Calculations on L12 Fe$_3$Ni (111) (8.1 Å film) with DFT-PBE yield a D(E) averaged from about 0.2 eV below to about 0.2 eV above E$_F$ of 1.165 states/eV per atom, a spin polarization ratio near the Fermi energy of -45.44 % and a maximum atom-resolved spin moment of 2.689 μ_B.
Calculations on a two-dimensional structure of Mo$_3$S$_4$Se$_2$ (P1) (2 layers) with HSE06@PBE (remark: doubtful) yield an ionization potential of 5.46 eV.